Relaxed structures from a DFT study of P on Si's site at the C core of the Frank partial of vacancy type in SiC (P63mc)

They can include metastable forms and reference structures, such as a clean host or a free molecule. Learned potentials proposed many of the starting structures, and made any amorphous part.

The defect in the dipole's cell (C360PSi359, charge -1), relaxed in r2SCAN:
720
Lattice="15.9459 -19.0004 0.0069 16.0182 19.0004 0.1043 0 0 12.3107" pbc="T T T"
C 21.254 -8.997 0.05
C 14.196 -6.485 0.045
Si 24.799 -8.034 0.066
C 19.482 -6.547 0.062
Si 15.986 -5.93 0.059
Si 21.239 -5.86 0.067
C 16.03 -4.059 0.088
C 21.252 -4 0.079
C 10.709 -3.72 0.061
Si 12.537 -3.35 0.092
Si 17.798 -3.435 0.088
Si 22.992 -3.305 0.07
C 17.864 -1.565 0.111
Si 16.133 -0.931 0.129
Si 21.351 -0.898 0.1
C 16.109 0.931 0.147
C 21.238 0.919 0.136
Si 19.527 1.544 0.129
C 8.993 2.861 0.114
C 14.288 3.41 0.142
C 19.487 3.419 0.113
Si 10.729 3.759 0.142
Si 21.258 3.967 0.103
Si 16.035 4.058 0.125
C 10.686 5.608 0.108
Si 7.115 5.749 0.063
C 21.278 5.841 0.091
C 16.008 5.93 0.106
Si 12.459 6.38 0.108
Si 17.775 6.567 0.097
C 7.129 7.653 0.063
C 12.468 8.255 0.091
C 17.768 8.462 0.083
Si 10.661 8.687 0.084
Si 15.993 9.078 0.085
C 10.664 10.565 0.069
C 12.616 -1.491 0.174
P 10.978 -0.836 0.229
Si 14.388 1.554 0.179
C 11.036 0.879 0.276
Si 9.195 1.031 0.382
Si 6.347 0.231 1.224
C 8.008 -3.314 1.409
Si 4.456 -2.307 1.425
C 4.496 -0.357 1.354
Si 0.787 0.324 1.449
C 16.787 -16.752 1.486
C 18.62 -14.2 1.525
C 13.239 -14.034 1.518
Si 15.032 -13.488 1.524
Si 20.405 -13.517 1.549
C 15.046 -11.567 1.547
C 9.733 -11.098 1.527
Si 13.288 -10.823 1.542
C 7.946 -8.389 1.506
Si 11.515 -8.152 1.542
C 6.168 -5.674 1.48
Si 7.971 -5.232 1.466
C 2.631 -2.902 1.457
C 6.351 2.285 1.478
Si 2.661 2.879 1.478
C 20.403 -11.589 1.574
Si 18.609 -10.995 1.562
C 18.6 -9.096 1.578
C 13.268 -8.927 1.556
C 23.925 -8.747 1.603
Si 16.832 -8.456 1.574
Si 22.12 -8.302 1.594
C 16.845 -6.567 1.595
C 22.118 -6.438 1.604
C 11.521 -6.264 1.556
Si 18.613 -5.934 1.603
Si 13.341 -5.833 1.585
Si 23.867 -5.702 1.606
C 18.645 -4.064 1.623
C 13.394 -3.975 1.622
C 23.843 -3.888 1.609
Si 15.185 -3.42 1.63
Si 20.4 -3.399 1.621
Si 9.827 -3.039 1.597
Si 25.488 -2.951 1.607
C 29.113 -2.933 1.597
C 20.483 -1.545 1.638
Si 24.217 -1.066 1.602
Si 18.731 -0.932 1.649
C 30.903 -0.305 1.579
C 25.291 0.466 1.569
Si 27.187 0.527 1.587
C 27.376 2.524 1.604
Si 29.187 3.025 1.605
Si 8.033 3.311 1.63
C 22.097 3.35 1.642
Si 23.885 3.782 1.612
C 8.029 5.216 1.613
C 23.936 5.643 1.616
C 13.368 5.839 1.65
C 18.64 5.929 1.637
Si 25.756 5.996 1.622
Si 9.776 6.102 1.641
Si 15.127 6.537 1.643
Si 20.422 6.495 1.629
C 9.798 7.982 1.625
Si 7.983 8.378 1.604
C 15.122 8.423 1.627
C 20.419 8.386 1.618
Si 23.995 8.714 1.618
Si 13.33 8.946 1.627
Si 18.658 9.072 1.619
C 13.319 10.843 1.612
C 18.643 10.974 1.607
Si 11.51 11.307 1.607
Si 22.203 11.409 1.605
Si 16.859 11.632 1.607
C 11.495 13.22 1.6
C 16.843 13.555 1.594
Si 13.216 14.095 1.598
Si 18.639 14.172 1.584
Si 14.971 16.757 1.581
C 15.258 -1.554 1.66
C 9.997 -1.18 1.741
Si 13.546 -0.907 1.719
C 13.555 0.927 1.728
C 18.67 0.928 1.668
Si 22.193 1.48 1.684
Si 16.951 1.563 1.681
C 11.669 3.311 1.684
C 16.889 3.44 1.665
Si 13.409 3.991 1.676
Si 18.646 4.05 1.652
Si 11.828 1.508 1.804
C 8.782 -0.071 2.017
C 7.3 -0.57 2.589
Si 7.18 -2.516 2.902
Si 3.562 0.306 2.929
C 14.048 -16.69 3.034
Si 15.872 -16.099 3.032
Si 8.848 -7.857 3.045
C 8.834 -5.951 3.022
Si 5.313 -4.952 3.013
C 5.349 -3.003 2.973
C 1.723 -0.325 2.974
C 3.588 2.238 3.007
Si 5.4 2.909 3.029
C 15.918 -14.171 3.058
Si 17.712 -13.555 3.068
Si 12.383 -13.298 3.061
C 17.72 -11.636 3.095
C 12.389 -11.379 3.078
Si 15.944 -10.968 3.09
Si 21.265 -10.883 3.121
Si 10.638 -10.574 3.069
C 15.937 -9.071 3.107
C 21.254 -8.997 3.128
C 10.602 -8.676 3.075
Si 14.18 -8.365 3.1
Si 19.475 -8.432 3.123
Si 24.799 -8.034 3.144
C 14.195 -6.484 3.121
C 19.481 -6.547 3.14
C 24.801 -6.168 3.144
Si 15.984 -5.929 3.136
Si 21.239 -5.86 3.144
Si 10.661 -5.578 3.095
Si 26.519 -5.251 3.146
C 10.709 -3.706 3.139
Si 22.992 -3.305 3.148
C 26.491 -3.328 3.144
Si 28.158 -2.322 3.136
C 23.149 -1.42 3.147
C 28.081 -0.27 3.126
Si 29.96 0.353 3.123
Si 24.454 1.261 3.098
C 24.711 3.101 3.145
Si 26.543 3.318 3.147
C 5.384 4.87 3.08
Si 7.116 5.748 3.141
C 7.129 7.652 3.14
C 10.664 10.565 3.147
C 21.305 10.844 3.145
C 15.975 10.981 3.149
Si 14.175 11.556 3.148
Si 19.539 11.582 3.143
C 14.149 13.495 3.137
C 19.53 13.506 3.126
Si 15.928 14.189 3.131
C 15.907 16.117 3.118
Si 17.727 16.751 3.1
C 16.028 -4.058 3.164
C 21.252 -4 3.157
Si 17.797 -3.435 3.165
Si 12.551 -3.34 3.173
C 17.861 -1.565 3.185
Si 16.129 -0.933 3.205
Si 21.351 -0.899 3.178
C 16.107 0.93 3.223
C 21.238 0.919 3.214
Si 19.527 1.544 3.207
C 8.985 2.857 3.19
C 14.285 3.41 3.218
C 19.487 3.419 3.191
Si 10.728 3.746 3.22
Si 21.258 3.967 3.181
Si 16.032 4.057 3.203
C 26.609 5.252 3.159
C 10.688 5.601 3.184
C 21.278 5.841 3.168
C 16.008 5.93 3.183
Si 23.079 6.316 3.157
Si 12.459 6.378 3.186
Si 17.775 6.567 3.175
C 23.078 8.2 3.156
C 12.468 8.254 3.169
C 17.768 8.462 3.161
Si 10.661 8.687 3.162
Si 21.323 8.946 3.155
Si 15.994 9.078 3.163
C 12.691 -1.513 3.25
Si 10.994 -0.87 3.307
Si 14.384 1.553 3.259
C 11.038 0.914 3.356
Si 9.218 1.018 3.464
Si 6.349 0.234 4.303
C 4.494 -0.357 4.43
Si 7.968 -5.232 4.543
C 7.997 -3.322 4.485
C 2.631 -2.902 4.534
Si 4.455 -2.307 4.503
Si 0.787 0.323 4.527
C 16.787 -16.752 4.564
C 18.62 -14.2 4.603
C 13.239 -14.034 4.596
Si 15.032 -13.488 4.602
Si 20.405 -13.517 4.626
C 15.046 -11.567 4.624
C 9.733 -11.098 4.605
Si 18.609 -10.995 4.64
Si 13.288 -10.822 4.62
C 13.268 -8.926 4.633
C 7.946 -8.389 4.584
Si 11.515 -8.15 4.619
C 11.52 -6.263 4.634
C 6.165 -5.677 4.558
C 25.291 0.466 4.646
C 6.349 2.284 4.556
Si 2.661 2.879 4.556
C 20.403 -11.589 4.651
C 18.599 -9.096 4.656
C 23.926 -8.748 4.68
Si 16.831 -8.455 4.652
Si 22.12 -8.302 4.671
C 16.844 -6.566 4.673
C 22.118 -6.438 4.682
Si 18.613 -5.934 4.68
Si 13.341 -5.834 4.664
Si 23.867 -5.702 4.683
C 18.644 -4.064 4.7
C 13.397 -3.983 4.704
C 23.843 -3.888 4.686
Si 15.185 -3.418 4.71
Si 20.399 -3.398 4.699
Si 9.812 -3.02 4.683
Si 25.487 -2.951 4.685
C 29.113 -2.933 4.675
C 15.273 -1.554 4.747
C 20.482 -1.545 4.715
Si 24.217 -1.066 4.68
Si 18.73 -0.932 4.726
C 30.903 -0.305 4.656
Si 27.187 0.527 4.665
C 18.669 0.928 4.745
C 27.376 2.524 4.682
Si 29.187 3.025 4.682
Si 8.033 3.308 4.705
C 22.097 3.35 4.72
C 16.888 3.439 4.742
Si 23.885 3.782 4.69
Si 18.645 4.049 4.729
C 8.03 5.215 4.691
C 23.936 5.643 4.693
C 13.369 5.841 4.728
C 18.64 5.929 4.715
Si 25.756 5.996 4.7
Si 9.777 6.099 4.717
Si 15.128 6.537 4.721
Si 20.422 6.495 4.707
C 9.799 7.98 4.702
Si 7.983 8.377 4.682
C 15.123 8.423 4.705
C 20.418 8.385 4.696
Si 23.995 8.714 4.696
Si 13.33 8.945 4.704
Si 18.658 9.071 4.697
C 13.319 10.843 4.689
C 18.643 10.974 4.685
Si 11.51 11.307 4.685
Si 22.202 11.408 4.682
Si 16.859 11.632 4.685
C 11.495 13.219 4.678
C 16.843 13.555 4.672
Si 13.216 14.095 4.675
Si 18.638 14.172 4.662
Si 14.971 16.757 4.658
Si 13.554 -0.915 4.787
C 13.557 0.926 4.808
Si 22.192 1.48 4.761
Si 16.949 1.561 4.758
C 11.673 3.318 4.769
Si 13.408 3.992 4.756
C 9.943 -1.183 4.858
Si 11.824 1.507 4.871
C 8.761 -0.074 5.109
C 7.283 -0.564 5.678
Si 7.176 -2.514 5.977
Si 3.561 0.306 6.006
C 14.048 -16.69 6.112
Si 15.872 -16.099 6.11
C 15.918 -14.171 6.136
Si 17.712 -13.555 6.146
Si 12.383 -13.298 6.138
Si 10.638 -10.574 6.146
Si 8.847 -7.856 6.123
C 8.833 -5.951 6.099
Si 5.311 -4.952 6.09
C 5.346 -3.004 6.051
C 1.723 -0.325 6.052
C 3.588 2.238 6.085
Si 5.399 2.909 6.106
C 17.72 -11.636 6.172
C 12.389 -11.379 6.155
Si 15.944 -10.968 6.168
Si 21.266 -10.883 6.198
C 15.937 -9.072 6.185
C 21.253 -8.997 6.205
C 10.602 -8.676 6.152
Si 14.18 -8.366 6.179
Si 19.475 -8.432 6.2
Si 24.799 -8.034 6.222
C 14.196 -6.486 6.2
C 19.481 -6.546 6.217
C 24.801 -6.168 6.222
Si 15.984 -5.929 6.214
Si 21.238 -5.86 6.222
Si 10.66 -5.576 6.172
Si 26.519 -5.251 6.223
C 16.029 -4.059 6.243
C 21.251 -4 6.235
C 10.707 -3.707 6.218
Si 17.798 -3.435 6.243
Si 12.549 -3.339 6.247
Si 22.992 -3.305 6.226
C 26.491 -3.328 6.222
Si 28.158 -2.322 6.214
C 23.148 -1.42 6.225
C 28.081 -0.27 6.204
Si 29.96 0.353 6.2
Si 24.454 1.261 6.175
C 24.711 3.101 6.223
Si 26.543 3.318 6.225
C 5.385 4.87 6.157
C 26.609 5.252 6.237
Si 7.117 5.747 6.218
C 21.278 5.841 6.246
Si 23.079 6.316 6.235
C 7.129 7.652 6.218
C 23.078 8.2 6.234
C 12.468 8.254 6.247
C 17.768 8.462 6.239
Si 10.661 8.686 6.239
Si 21.323 8.946 6.233
Si 15.994 9.078 6.24
C 10.664 10.564 6.224
C 21.305 10.843 6.223
C 15.975 10.981 6.227
Si 14.175 11.556 6.226
Si 19.539 11.582 6.221
C 14.149 13.495 6.215
C 19.529 13.505 6.204
Si 15.928 14.189 6.209
C 15.907 16.117 6.196
Si 17.726 16.75 6.178
C 17.867 -1.565 6.266
C 12.686 -1.513 6.323
Si 16.135 -0.933 6.284
Si 21.349 -0.899 6.256
C 16.109 0.93 6.303
C 21.237 0.919 6.291
Si 19.526 1.543 6.284
Si 14.385 1.552 6.333
C 8.985 2.861 6.268
C 14.287 3.41 6.297
C 19.486 3.419 6.268
Si 10.729 3.748 6.298
Si 21.257 3.966 6.258
Si 16.032 4.057 6.281
C 10.688 5.604 6.263
C 16.008 5.93 6.261
Si 12.459 6.378 6.263
Si 17.775 6.567 6.252
Si 10.978 -0.875 6.378
C 11.033 0.912 6.433
Si 9.215 1.022 6.538
Si 6.345 0.234 7.378
C 4.492 -0.357 7.509
C 16.787 -16.752 7.642
C 6.165 -5.676 7.635
Si 7.968 -5.23 7.619
C 7.997 -3.319 7.561
C 2.63 -2.903 7.613
Si 4.454 -2.307 7.58
Si 0.787 0.323 7.605
C 6.347 2.285 7.634
Si 2.661 2.878 7.634
C 18.62 -14.2 7.68
C 13.239 -14.034 7.673
Si 15.032 -13.488 7.679
Si 20.405 -13.517 7.704
C 15.046 -11.567 7.702
C 20.403 -11.589 7.729
C 9.733 -11.098 7.682
Si 18.609 -10.995 7.717
Si 13.288 -10.822 7.698
C 18.6 -9.096 7.734
C 13.268 -8.926 7.712
Si 16.831 -8.455 7.73
C 7.946 -8.388 7.662
Si 22.12 -8.302 7.749
Si 11.515 -8.149 7.697
C 11.52 -6.262 7.711
Si 13.341 -5.834 7.741
C 30.903 -0.305 7.734
C 25.291 0.466 7.724
Si 27.187 0.527 7.742
C 16.843 13.555 7.75
Si 18.638 14.171 7.74
Si 14.971 16.757 7.736
C 23.925 -8.748 7.758
C 16.844 -6.566 7.751
C 22.118 -6.438 7.759
Si 18.613 -5.934 7.759
Si 23.867 -5.702 7.761
C 18.644 -4.064 7.779
C 13.397 -3.983 7.781
C 23.843 -3.888 7.764
Si 15.185 -3.418 7.786
Si 20.399 -3.399 7.777
Si 9.812 -3.017 7.76
Si 25.487 -2.951 7.762
C 29.113 -2.933 7.752
C 15.273 -1.554 7.824
C 20.482 -1.545 7.795
Si 24.216 -1.066 7.757
Si 18.73 -0.932 7.806
C 18.67 0.928 7.824
Si 22.192 1.48 7.838
Si 16.95 1.561 7.836
C 27.376 2.524 7.76
Si 29.187 3.025 7.76
Si 8.032 3.308 7.78
C 11.673 3.318 7.849
C 22.096 3.349 7.797
C 16.888 3.439 7.82
Si 23.885 3.782 7.768
Si 13.408 3.992 7.833
Si 18.645 4.049 7.807
C 8.029 5.216 7.77
C 23.936 5.642 7.771
C 13.369 5.841 7.805
C 18.64 5.929 7.792
Si 25.756 5.996 7.777
Si 9.777 6.1 7.794
Si 15.128 6.537 7.798
Si 20.422 6.495 7.784
C 9.798 7.981 7.78
Si 7.983 8.377 7.76
C 15.123 8.423 7.782
C 20.418 8.385 7.774
Si 23.995 8.714 7.773
Si 13.33 8.946 7.782
Si 18.658 9.072 7.775
C 13.319 10.843 7.767
C 18.643 10.974 7.763
Si 11.51 11.307 7.762
Si 22.203 11.408 7.76
Si 16.859 11.632 7.763
C 11.495 13.219 7.756
Si 13.216 14.095 7.753
Si 13.554 -0.914 7.852
C 13.557 0.926 7.884
Si 11.824 1.506 7.94
C 9.941 -1.183 7.962
C 8.759 -0.069 8.188
C 7.28 -0.557 8.76
C 5.348 -3.003 9.129
Si 7.177 -2.509 9.052
C 1.723 -0.325 9.13
Si 3.561 0.306 9.084
C 14.048 -16.69 9.19
Si 15.872 -16.099 9.188
C 15.918 -14.171 9.214
Si 17.712 -13.555 9.223
Si 12.383 -13.298 9.216
C 12.389 -11.379 9.233
Si 15.944 -10.968 9.245
Si 10.638 -10.574 9.224
C 10.602 -8.676 9.23
Si 8.848 -7.855 9.2
C 8.835 -5.949 9.176
Si 10.662 -5.577 9.249
Si 5.312 -4.951 9.167
C 3.588 2.237 9.163
Si 5.4 2.91 9.183
C 5.384 4.87 9.235
C 17.72 -11.636 9.25
Si 21.265 -10.883 9.276
C 15.937 -9.071 9.263
C 21.254 -8.997 9.283
Si 14.18 -8.365 9.257
Si 19.475 -8.432 9.278
Si 24.799 -8.034 9.299
C 14.196 -6.484 9.279
C 19.481 -6.547 9.295
C 24.801 -6.167 9.299
Si 15.984 -5.929 9.293
Si 21.239 -5.86 9.299
Si 26.519 -5.251 9.301
C 16.028 -4.058 9.322
C 21.252 -4 9.312
C 10.711 -3.704 9.297
Si 17.797 -3.435 9.322
Si 12.553 -3.341 9.321
Si 22.992 -3.305 9.303
C 26.491 -3.328 9.3
Si 28.158 -2.322 9.291
C 17.861 -1.565 9.347
C 23.149 -1.42 9.303
Si 21.351 -0.899 9.333
C 28.082 -0.27 9.282
Si 29.96 0.354 9.278
Si 24.454 1.261 9.253
C 8.985 2.861 9.347
C 24.711 3.101 9.3
Si 26.543 3.318 9.303
C 19.487 3.419 9.346
Si 21.258 3.967 9.336
C 26.609 5.252 9.315
C 10.688 5.604 9.342
Si 7.116 5.748 9.296
C 21.278 5.841 9.324
C 16.008 5.93 9.339
Si 23.079 6.316 9.312
Si 12.459 6.379 9.34
Si 17.775 6.567 9.33
C 7.129 7.652 9.296
C 23.078 8.2 9.311
C 12.468 8.255 9.324
C 17.768 8.462 9.316
Si 10.661 8.687 9.317
Si 21.324 8.947 9.311
Si 15.994 9.078 9.318
C 10.664 10.565 9.302
C 21.305 10.844 9.301
C 15.975 10.981 9.304
Si 14.175 11.556 9.303
Si 19.539 11.582 9.299
C 14.149 13.495 9.293
C 19.53 13.505 9.282
Si 15.928 14.189 9.287
C 15.907 16.117 9.274
Si 17.726 16.75 9.256
C 12.692 -1.513 9.398
Si 10.995 -0.871 9.45
Si 16.128 -0.933 9.363
C 16.108 0.93 9.382
C 21.238 0.919 9.369
Si 19.527 1.544 9.362
Si 14.386 1.553 9.407
C 14.286 3.41 9.376
Si 10.728 3.75 9.374
Si 16.033 4.057 9.358
C 11.036 0.912 9.511
Si 9.219 1.025 9.61
Si 6.343 0.233 10.455
C 8.009 -3.305 10.639
C 4.494 -0.357 10.588
C 16.787 -16.752 10.72
C 7.946 -8.388 10.739
C 6.169 -5.671 10.713
Si 7.973 -5.227 10.696
C 2.631 -2.902 10.691
Si 4.455 -2.308 10.658
Si 0.787 0.323 10.682
C 6.35 2.285 10.712
Si 2.661 2.878 10.711
C 18.62 -14.2 10.758
C 13.239 -14.034 10.751
Si 15.032 -13.488 10.757
Si 20.405 -13.517 10.782
C 15.046 -11.567 10.78
C 20.403 -11.589 10.807
C 9.733 -11.097 10.76
Si 18.609 -10.995 10.795
Si 13.288 -10.823 10.775
C 18.6 -9.096 10.811
C 13.268 -8.927 10.789
C 23.925 -8.747 10.836
Si 16.832 -8.456 10.807
Si 22.119 -8.302 10.827
Si 11.515 -8.152 10.774
C 16.845 -6.566 10.828
C 22.118 -6.438 10.837
C 11.521 -6.265 10.788
Si 18.613 -5.934 10.836
Si 13.341 -5.833 10.82
Si 23.867 -5.702 10.838
C 23.843 -3.888 10.842
Si 9.826 -3.029 10.844
Si 25.488 -2.951 10.84
C 29.113 -2.933 10.83
Si 24.217 -1.066 10.835
C 30.903 -0.305 10.812
C 25.291 0.466 10.802
Si 27.188 0.527 10.82
C 27.376 2.524 10.837
Si 29.187 3.025 10.838
Si 23.885 3.782 10.845
C 8.029 5.215 10.848
C 23.937 5.643 10.849
Si 7.982 8.378 10.837
C 13.319 10.843 10.845
C 18.643 10.974 10.84
Si 11.51 11.307 10.84
Si 22.204 11.41 10.837
Si 16.859 11.632 10.84
C 11.495 13.22 10.833
C 16.843 13.555 10.827
Si 13.216 14.095 10.831
Si 18.639 14.172 10.818
Si 14.971 16.757 10.814
C 18.645 -4.064 10.856
C 13.394 -3.975 10.863
Si 15.185 -3.42 10.867
Si 20.4 -3.399 10.854
C 15.258 -1.554 10.912
C 20.483 -1.545 10.872
Si 13.545 -0.907 10.923
Si 18.731 -0.932 10.883
C 18.67 0.928 10.902
Si 22.193 1.48 10.916
Si 16.951 1.563 10.914
Si 8.033 3.31 10.858
C 11.671 3.318 10.931
C 22.097 3.35 10.875
C 16.889 3.44 10.898
Si 13.411 3.994 10.912
Si 18.646 4.05 10.885
C 13.369 5.841 10.883
C 18.64 5.929 10.87
Si 25.756 5.996 10.855
Si 9.775 6.102 10.871
Si 15.128 6.538 10.875
Si 20.422 6.495 10.862
C 9.798 7.982 10.858
C 15.122 8.423 10.86
C 20.418 8.386 10.852
Si 23.995 8.714 10.851
Si 13.33 8.946 10.86
Si 18.658 9.072 10.852
C 13.557 0.927 10.964
Si 11.832 1.514 11.005
C 9.979 -1.172 11.088
C 8.775 -0.076 11.268
C 7.291 -0.558 11.834
Si 7.181 -2.51 12.134
Si 5.313 -4.95 12.245
C 5.351 -3.002 12.207
C 1.724 -0.325 12.208
Si 3.562 0.306 12.162
C 3.588 2.238 12.24
C 14.048 -16.69 12.267
Si 15.871 -16.099 12.265
C 15.918 -14.171 12.291
Si 17.712 -13.555 12.301
Si 12.383 -13.298 12.294
C 17.72 -11.636 12.328
C 12.389 -11.379 12.31
Si 15.944 -10.969 12.323
Si 10.638 -10.574 12.302
C 15.937 -9.071 12.34
C 10.602 -8.676 12.308
Si 14.18 -8.366 12.334
Si 8.846 -7.857 12.277
C 8.833 -5.951 12.254
Si 10.661 -5.589 12.326
Si 24.454 1.261 12.33
Si 5.4 2.91 12.261
C 5.384 4.87 12.313
Si 17.727 16.75 12.333
Si 21.265 -10.883 12.354
Si 19.475 -8.432 12.356
C 24.801 -6.167 12.377
Si 26.519 -5.251 12.379
C 26.491 -3.328 12.377
Si 28.158 -2.322 12.369
C 23.149 -1.42 12.38
C 28.082 -0.27 12.359
Si 29.96 0.354 12.356
C 24.712 3.101 12.378
Si 26.543 3.318 12.38
C 26.609 5.252 12.392
Si 23.079 6.316 12.39
C 23.078 8.2 12.389
Si 21.324 8.947 12.388
C 21.306 10.845 12.378
C 15.975 10.981 12.382
Si 14.175 11.557 12.381
Si 19.54 11.582 12.376
C 14.149 13.495 12.371
C 19.531 13.506 12.359
Si 15.928 14.189 12.365
C 15.907 16.117 12.352
